Computed values

According to DFT (PBEsol), Cu2Ru3O8 (C2/m) has an average DOS within approximately ±0.4 eV of the Fermi level of 0.634 states/eV per atom, a spin polarisation near the Fermi level of -13.34 % and a largest local spin magnetic moment μ_spin of 0.746 μ_B. At the MS-B86bl level, the (100) face of CoPtCu2 (I4/mmm) (7.3-Å-thick slab) shows a total magnetic moment per atom of 0.56 Bohr magnetons per atom. According to r2SCAN meta-GGA, InGa2B2Sb5 (R3m) has a formation energy of 0.20 eV atom⁻¹. According to DFT (PBEsol), a free-standing 2D crystal of Ag2MoBr6 has an electron work function of 5.78 eV. At the r2SCAN meta-GGA level, the (001) face of ZrAgAl (Cmcm) (10.8-Å-thick slab) shows an E_surf of 1.52 J m-2. According to r2SCAN meta-GGA, the (100) face of YNiZnSi2 (I-4m2) (7.8-Å-thick slab) has an electron work function of 4.23 eV. At the DFT-LDA level, neutral V_Cs in CsRbPtC2 (P3m1) (supercell of 30 atoms) shows a total magnetization of the cell of 0.994 μ_B and a largest local spin magnetic moment μ_spin of 0.103 μ_B. At the MACE-MPA-0 (machine-learned potential) level, La5GaSe4 (I4/m) shows a C44 of 19.72 GPa, a ν_VRH of 0.282, an isotropic aggregate V_P of 4.152 km/s, an isotropic aggregate V_S of 2.289 km/s and a Debye temperature Θ_D from the average sound velocity of 247.1 K. At the r2SCAN meta-GGA level, MgTeO4 (P2/c) shows an average volume per atom of 10.9 Å³ per atom. According to r2SCAN meta-GGA, Sb_Pb (site 2 of 3) in MgPb3Sn2Se6 (P3m1) (doped with 11.1% antimony) has a unit-cell edge length a of 4.221 Å, a lattice parameter c of 21.12 Å, an average bond length at the dopant site (6 nearest neighbors) of 2.953 Å and a relative change in mean atomic volume of -0.344 %. According to mBEEF, the (100) face of ZrPS (P4/nmm) (7.1-Å-thick slab) has an IP of 4.98 eV. At the HSE06 hybrid DFT level, B incorporated on the Zn sublattice (next to 4 Se) in ordered ZnS₀.₂₅Se₀.₇₅ (Amm2) (substituted fraction x = 1/16) shows a theoretical width of the largest electronic gap close to E_F of 2.427 eV and a theoretical highest occupied to lowest unoccupied eigenvalue gap of 0.000 eV. According to LAK, the (010) face of Ag2HgSiS3Te (Cm) (11.9-Å-thick slab) (remark: doubtful: it includes the strain energy of another functional's geometry) has an E_surf of 0.26 J m-2. According to HSE06 hybrid DFT, Ru2CoNiAl4 (I4/mmm) (remark: doubtful: it includes the strain energy of another functional's geometry) has a formation energy of -0.73 eV atom⁻¹. At the DD-RSH-CAM level, Ga3Al2B3P8 (P222) shows a theoretical bandgap energy of 1.50 eV. At the r2SCAN meta-GGA level, Pb5STe4 (C2/m) shows a unit-cell edge length a of 15.04 Å, a b of 4.543 Å and a lattice parameter c of 11.11 Å. According to OFR2, Ir substituting for W in WP2 (C2/m) (1 in 12) (remark: doubtful: it includes the strain energy of another functional's geometry) has a ΔE_sub of 0.75 eV. At the DFT (PBEsol) level, neutral Ru_Sr in Sr2ScRuO6 (R-3) (supercell of 30 atoms) (remark: not the ground state; doubtful: the moment doesn't fit the electron count, so bands are partly filled on this k-mesh) shows an average DOS within approximately ±0.4 eV of the Fermi level of 0.384 states/eV per atom, a spin polarisation near the Fermi level of -15.32 %, a total magnetization of the cell of 6.848 μ_B and a largest local spin magnetic moment μ_spin of 1.504 μ_B. According to DFT-LDA, the (100) face of In3PAs2 (Imm2) (4.3-Å-thick slab) (remark: doubtful: it includes the strain energy of another functional's geometry) has an E_surf of 0.57 J m-2. At the r2SCAN meta-GGA level, Tl_Al in Zr2AgAl (P4/mmm) (1 of 8 replaced) shows an average DOS within approximately ±0.4 eV of the Fermi level of 0.733 states/eV per atom. At the r2SCAN meta-GGA level, Ba2Pd6GaAs (R-3m) (remark: doubtful: the average over energy may be far from the value at the Fermi level itself, and can even change the other way) shows an average DOS within approximately ±0.4 eV of the Fermi level of 0.325 states/eV per atom. At the r2SCAN meta-GGA level, Co substituting for V in B2 VRu (Pm-3m) (1 in 16) (remark: doubtful: the cells may be in different spin or electronic states, so their differences needn't come from the stated change) shows an average DOS within approximately ±0.4 eV of the Fermi level of 1.020 states/eV per atom. At the BEEF-vdW level, the (111) face of K2VBr6 (Fm-3m) (17.6-Å-thick slab) shows a total magnetic moment per atom of 0.11 Bohr magnetons per atom. According to r²SCAN+rVV10, Ge2ZrSnS2Se6 (P1) has a crystallographic density D_x of 5.037 g cm⁻³, an average nearest-neighbor distance of 2.469 Å, a unit-cell edge length a of 7.117 Å, a b of 7.279 Å, a lattice parameter c of 7.388 Å and an average bond length from Sn to its 6 closest atoms of 2.681 Å.